Compound & System & Functional & Remark & Result \\
\hline
unsupported (100) thin film of I41/amd anatase TiO$_{2}$ with a thickness of 8 metal-atom layers & biaxially strained by -2%, no adsorbates & r2SCAN+rVV10 & not checked against measurements & mean metal–ligand bond distance ⟨d⟩ in metal layer 1 numbered from the surface and averaged over the two faces 1.872 Å; mean metal–ligand bond distance ⟨d⟩ in metal layer 2 numbered from the surface and averaged over the two faces 1.933 Å; mean metal–ligand bond distance ⟨d⟩ in metal layer 3 numbered from the surface and averaged over the two faces 1.924 Å; mean metal–ligand bond distance ⟨d⟩ in metal layer 4 numbered from the surface and averaged over the two faces 1.933 Å \\
a free-standing (001) film of 4 cation layers cut from monoclinic (P21/c) Hf0.5Zr0.5O2 & Hf and Zr in alternate planes, in-plane lattice relaxed, with areas as cut, bare & r2SCAN+rVV10 & not checked against measurements; the film left that phase as it relaxed, and what it became depends on the search & mean metal–ligand bond distance ⟨d⟩ in metal layer 1 numbered from the surface and averaged over the two faces 2.066 Å; mean metal–ligand bond distance ⟨d⟩ in metal layer 2 numbered from the surface and averaged over the two faces 2.109 Å \\
a free-standing (001) film of 7 cation layers cut from tetragonal (P42/nmc) ZrO2 & indexed on a 3.6 × 3.6 × 5.2 Å cell, bare & r2SCAN+rVV10 & not checked against measurements & mean metal–ligand bond distance ⟨d⟩ in metal layer 1 numbered from the surface and averaged over the two faces 2.055 Å; mean metal–ligand bond distance ⟨d⟩ in metal layer 2 numbered from the surface and averaged over the two faces 2.118 Å; mean metal–ligand bond distance ⟨d⟩ in metal layer 3 numbered from the surface and averaged over the two faces 2.140 Å; mean metal–ligand bond distance ⟨d⟩ in metal layer 4 numbered from the surface and averaged over the two faces 2.145 Å \\
a free-standing (112) film of 8 cation layers cut from tetragonal (P42/nmc) HfO2 & indexed on a 3.6 × 3.6 × 5.2 Å cell, with 3 HF taken up on each face per 36 Å² cell & r2SCAN+rVV10 & not checked against measurements; it may have no barrier to the lower form; only metastable & mean metal–ligand bond distance ⟨d⟩ in metal layer 1 numbered from the surface and averaged over the two faces 2.090 Å; mean metal–ligand bond distance ⟨d⟩ in metal layer 2 numbered from the surface and averaged over the two faces 2.099 Å; mean metal–ligand bond distance ⟨d⟩ in metal layer 3 numbered from the surface and averaged over the two faces 2.132 Å; mean metal–ligand bond distance ⟨d⟩ in metal layer 4 numbered from the surface and averaged over the two faces 2.127 Å \\
substrate-free film of 6 cation layers cut parallel to (10$\bar{1}$0) from a wurtzite-type ZnO crystal (P63mc) & 2×1 supercell, 1 NH$_{3}$ adsorbed on each surface per 34 Å² cell & r2SCAN+rVV10 & not checked against measurements; sensitive to the arrangement of H & mean cation–anion bond length in cation layer 1 (numbered from the higher-vacuum-level side) 1.952 Å; mean cation–anion bond length in cation layer 2 (numbered from the higher-vacuum-level side) 1.969 Å; mean cation–anion bond length in cation layer 3 (numbered from the higher-vacuum-level side) 1.969 Å; mean cation–anion bond length in cation layer 4 (numbered from the higher-vacuum-level side) 1.969 Å; mean cation–anion bond length in cation layer 5 (numbered from the higher-vacuum-level side) 1.969 Å; mean cation–anion bond length in cation layer 6 (numbered from the higher-vacuum-level side) 1.952 Å \\
a free-standing (100) film of 6 cation layers cut from θ (C2/m) Al2O3 & indexed on a 11.8 × 2.9 × 5.6 Å cell, 2×1 cell, with 1 H2O taken up on each face per 33 Å² cell & r2SCAN+rVV10 & not checked against measurements & mean metal–ligand bond distance ⟨d⟩ in metal layer 1 numbered from the surface and averaged over the two faces 1.851 Å; mean metal–ligand bond distance ⟨d⟩ in metal layer 2 numbered from the surface and averaged over the two faces 1.849 Å; mean metal–ligand bond distance ⟨d⟩ in metal layer 3 numbered from the surface and averaged over the two faces 1.851 Å \\
a free-standing (010) film of 10 cation layers cut from β (C2/m) Ga2O3 & indexed on a 12.2 × 3.0 × 5.8 Å cell, with 7 HF taken up on each face per 69 Å² cell & r2SCAN+rVV10 & not checked against measurements & mean metal–ligand bond distance ⟨d⟩ in metal layer 1 numbered from the surface and averaged over the two faces 1.934 Å; mean metal–ligand bond distance ⟨d⟩ in metal layer 2 numbered from the surface and averaged over the two faces 1.919 Å; mean metal–ligand bond distance ⟨d⟩ in metal layer 3 numbered from the surface and averaged over the two faces 1.930 Å; mean metal–ligand bond distance ⟨d⟩ in metal layer 4 numbered from the surface and averaged over the two faces 1.928 Å; mean metal–ligand bond distance ⟨d⟩ in metal layer 5 numbered from the surface and averaged over the two faces 1.930 Å \\
free-standing fluorite-type CeO$_{2}$ (Fm-3m) nanosheet with (111) faces and 5 cation layers & without adsorbed species & r2SCAN+rVV10 & not checked against measurements & mean metal–ligand bond distance ⟨d⟩ in metal layer 1 numbered from the surface and averaged over the two faces 2.342 Å; mean metal–ligand bond distance ⟨d⟩ in metal layer 2 numbered from the surface and averaged over the two faces 2.348 Å; mean metal–ligand bond distance ⟨d⟩ in metal layer 3 numbered from the surface and averaged over the two faces 2.350 Å \\
free-standing rock-salt (Fm-3m) MgO(110) slab with 5 cation layers & without adsorbed species & r2SCAN+rVV10 & not checked against measurements & mean metal–ligand bond distance ⟨d⟩ in metal layer 1 numbered from the surface and averaged over the two faces 2.041 Å; mean metal–ligand bond distance ⟨d⟩ in metal layer 2 numbered from the surface and averaged over the two faces 2.078 Å; mean metal–ligand bond distance ⟨d⟩ in metal layer 3 numbered from the surface and averaged over the two faces 2.100 Å \\
free-standing (01-11) film of 3 cation layers cut from hexagonal (P-3m1) La2O3 & indexed with a = 3.9 Å, b = 3.9 Å, c = 6.1 Å, no adsorbates & r2SCAN+rVV10 & not checked against measurements & mean metal–ligand bond distance ⟨d⟩ in metal layer 1 numbered from the surface and averaged over the two faces 2.408 Å; mean metal–ligand bond distance ⟨d⟩ in metal layer 2 numbered from the surface and averaged over the two faces 2.449 Å \\